According to r²SCAN, CoSi (P213) (B20 structure, in tension along [100], other stresses relaxed) has a length of the most stretched Co–Si bond at 0% tensile strain of 2.399 angstrom, a length of the most stretched Co–Si bond at 1% tensile strain of 2.423 angstrom, a length of the most stretched Co–Si bond at 2.5% tensile strain of 2.459 angstrom, a length of the most stretched Co–Si bond at 5% tensile strain of 2.525 angstrom, a length of the most stretched Co–Si bond at 7.5% tensile strain of 2.603 angstrom and a length of the most stretched Co–Si bond at 10% tensile strain of 2.689 angstrom.